Crystal; Theory; Shortest film–substrate distance [angstrom]; Interfacial dipole energy [eV]
IrO2 (100) deposited on MgAl2O4 (110); r2SCAN+rVV10; 1.86; 0.797
Ir2Si (010) deposited on Sr2GeSe4 (010), fit 2; r2SCAN+rVV10; 2.50; 2.15
Ag (111) deposited on K2O (111); r2SCAN+rVV10; 3.21; 2.37
TiN (100) deposited on CdP2 (100); r2SCAN+rVV10; 2.46; -0.802
NiSb (10-11) deposited on ErNiSb (110); r2SCAN+rVV10; 2.30; 0.652
Cu6Sn5 (001) deposited on Ca2ZnN2 (001); r2SCAN+rVV10; 1.93; 2.85
Tc (10-10) deposited on monoclinic HfO2 (11-1); r2SCAN+rVV10; 2.05; 0.438
ScB2 (10-11) deposited on Si2CN4 (100); r2SCAN+rVV10; 1.66; -1.04
La2BiO2 (101) deposited on As2Se3 (010); r2SCAN+rVV10; 2.80; -3.00
PtGe2 (110) deposited on PtAs2 (110); r2SCAN+rVV10; 2.34; -0.331
VNi3 (112) deposited on cubic GaN (110); r2SCAN+rVV10; 1.82; 0.775
MgAu (100) deposited on triclinic HfZrO4 (001) [baddeleyite (001)]; r2SCAN+rVV10; 1.97; -0.248